When Mg3AlSi8 (space group R-3m) is calculated with DFT-PBEsol, the cell volume per atom is 18.6 Å3/atom.
We ran DFT (LDA) on rhombohedral ordered Ga<sub>0.2</sub>Al<sub>0.8</sub>Sb(11-20) (space group R3m) (slab thickness = 8.7 Å) (remark: doubtful: it includes the strain energy of another functional's geometry) and found that its surface energy σ is 0.71 J/m2.